- rhombohedral LaIr2PdAl4 in R-3m: BLYP density of states within about 0.2 eV of the Fermi level 0.417 states/eV per atom
- La3Rh2NiSn3 in P-62m, (10-10) surface, 6.5 Å film: r2SCAN density of states within about 0.2 eV of the Fermi level 0.497 states/eV per atom